First-principles data

Within r2SCAN+D4, neodymium gallate (NdGaO3) (Pnma) is found to have a highest Γ-point phonon frequency including LO-TO splitting of 704 cm^-1.

wurtzite zinc oxide (P63mc) was studied in B3LYP, where its highest Γ-point phonon frequency including LO-TO splitting equals 571 cm^-1. In experiments on it, the zone-centre LO phonon is 574 cm⁻¹ (wurtzite, A1 (E parallel to c)).

inverse spinel nickel ferrite (Imma) was studied in DFT (LDA) (remark: the same as without the splitting, since it is a metal in LDA), where its highest Γ-point phonon frequency including LO-TO splitting equals 652 cm^-1.

beryllium (Be) (P63/mmc) was studied in revPBE (remark: the same as without the splitting, since it has no polar mode), where its highest Γ-point phonon frequency including LO-TO splitting equals 679 cm^-1.

CsCl-type thallium bromide was studied in DFT-HSE06, where its highest Γ-point phonon frequency including LO-TO splitting equals 104 cm^-1 and its ν_LO(Γ) equals 104 cm^-1. Measurements on it find a zone-centre LO phonon of 101 cm⁻¹ (infrared reflectivity oscillator fit).

Within DFT-PBEsol, zincblende boron phosphide is found to have a highest Γ-point phonon frequency including LO-TO splitting of 817 cm^-1 and a ν_LO(Γ) of 817 cm^-1. When it is measured, the zone-centre LO phonon is 25 THz.

rubidium iron molybdate (RbFeMo2O8) (P-3m1) was studied in revPBE, where its highest Γ-point phonon frequency including LO-TO splitting equals 922 cm^-1.

rocksalt lithium chloride was studied in RPBE, where its highest Γ-point phonon frequency including LO-TO splitting equals 368 cm^-1 and its ν_LO(Γ) equals 368 cm^-1. As measured, it has a zone-centre LO phonon of 398 cm⁻¹ (NaCl type, infrared reflectivity oscillator fit).